DFT results

| Crystal | Functional | Rh-O distance in the transition state (breaking bond) [Å] | Magnitude of the transition state's imaginary frequency (rigid slab) [cm-1] | Net Bader charge on the adsorbate in the transition state [e] | Zero-point correction to the forward barrier [eV] |
|---|---|---|---|---|---|
| reaction RhO(MeCp)* → Rh(MeCp)* + O* on Rh(111) | rev-vdW-DF2 | 2.40 | 111 | -0.33 | -0.02 |